Calculated properties

Crystal  Space group  System  Method  Remark  Transition level above the bulk valence band (+2/0, at the core) [eV]  Transition level above the bulk valence band (+2/+1, in the bulk) [eV]  Transition level above the bulk valence band (+1/0, in the bulk) [eV]
SiC (carborundum)  P6_3mc, hexagonal  O substituting for C at the Si-core basal-plane 90° Shockley partial, 4H polytype, Burgers vector 1/3⟨1-100⟩, line along ⟨11-20⟩, glide plane (0001), core structure: glide set, with the double-period reconstruction, one defect per 12.3 Å of line  r2SCAN  not checked against measurements  1.17  1.70  1.97